Calculated properties

Calculations on Co2HfSi2 (I4/mmm) (at 4 GPa) with PBEsol yield an elastic constant C33 of 383.0 GPa, an elastic constant C44 of 128.3 GPa, a Poisson's ratio (Hill average) of 0.271, a longitudinal speed of sound in a polycrystal of 6.475 km/s, a transverse speed of sound in a polycrystal of 3.630 km/s and an elastic Debye temperature of 515.2 K.

Calculations on Ga5P2As3 (I-4m2) with r2SCAN yield an elastic constant C33 of 128.8 GPa, an elastic constant C44 of 62.95 GPa, a Poisson's ratio (Hill average) of 0.233, a Vickers hardness (empirical estimate) of 7.753 GPa, a longitudinal speed of sound in a polycrystal of 5.507 km/s and a transverse speed of sound in a polycrystal of 3.250 km/s.

With PBEsol, we obtain for Al1 W5 (P4/mmm) an elastic constant C33 of 316.8 GPa, an elastic constant C44 of 87.27 GPa, a Poisson's ratio (Hill average) of 0.345, a longitudinal speed of sound in a polycrystal of 4.789 km/s, a transverse speed of sound in a polycrystal of 2.331 km/s and an elastic Debye temperature of 312.7 K.

Calculations on Hf1 Si2 Ta2 Zr1 (I4mm) with HSE06 yield an elastic constant C33 of 347.2 GPa, an elastic constant C44 of 99.88 GPa and a Poisson's ratio (Hill average) of 0.303.

With PBEsol, we obtain for Al2 As3 B4 Sb3 (P3m1) an elastic constant C33 of 218.1 GPa, an elastic constant C44 of 50.79 GPa, a Poisson's ratio (Hill average) of 0.224, a Vickers hardness (empirical estimate) of 9.460 GPa, a longitudinal speed of sound in a polycrystal of 5.891 km/s and a transverse speed of sound in a polycrystal of 3.514 km/s.

Calculations on As1 B1 In1 N1 (R3m) with PBEsol yield an elastic constant C33 of 294.2 GPa, an elastic constant C44 of 44.33 GPa, a Poisson's ratio (Hill average) of 0.269, a longitudinal speed of sound in a polycrystal of 5.888 km/s, a transverse speed of sound in a polycrystal of 3.309 km/s and an elastic Debye temperature of 446.8 K.

With HSE06, we obtain for Ba2 Pt3 (R-3m) an elastic constant C33 of 79.73 GPa, an elastic constant C44 of 22.97 GPa, a Poisson's ratio (Hill average) of 0.312, a longitudinal speed of sound in a polycrystal of 3.114 km/s, a transverse speed of sound in a polycrystal of 1.628 km/s and an elastic Debye temperature of 177.6 K.

With PBEsol, we obtain for In1 S1 Sc2 (R3m) an elastic constant C33 of 148.5 GPa, an elastic constant C44 of 53.96 GPa, a Drude plasma energy (mean over directions) of 3.538 eV, a Drude plasma energy (in the basal plane) of 3.987 eV, a Drude plasma energy (along c) of 2.401 eV and a resistivity times mean free path, ρλ (mean over directions) of 18.96 10⁻¹⁶ Ω m².